{"compound": "Cu2MnPt", "space_group": "P4/mmm, tetragonal", "system": "neutral vacant platinum site, 32-atom cell, μi = μi(pure element)", "method": "DFT (r2SCAN)", "ΔEf [eV]": 2.59}
{"compound": "In3Sn3Se8", "space_group": "R-3m", "system": "neutral Sn-on-Se antisite (next to 2 In and 2 Sn), 28-atom cell, from the pure elements", "method": "DFT-PBEsol", "ΔEf [eV]": 0.22}
{"compound": "HgSe2Zn", "space_group": "Pmn2_1, orthorhombic", "system": "neutral vacant zinc site, 32-atom cell, μi = μi(pure element)", "method": "DFT (r2SCAN)", "ΔEf [eV]": 3.24}
{"compound": "WMo5N3", "space_group": "P3m1", "system": "neutral W vacancy, 36-atom cell, from the pure elements", "method": "r2SCAN+SOC", "remark": "doubtful: it includes the strain energy of another functional's geometry", "ΔEf [eV]": 1.72}